{"formula": "Ru(0001) surface with a 1/4 ML p(2×2) oxygen adlayer in hcp hollow sites", "case": "surface Ru atom (bonded to 9 Ru, and to C of the adsorbate; 1.2 Å below the adsorbate-free surface's top heavy atom) beside reacted HfCp2Me2 (split into C11H13Hf (on O) and CH3 (on Ru)), adsorbed at an areal density of 0.99/nm²", "xc": "r2SCAN on r2SCAN+rVV10 geometries", "remark": "other products may be lower", "ground-state partial charge on Ru from Bader analysis [e]": 0.13, "Ru Bader charge (core-hole state, incl. hole charge) [e]": -0.21}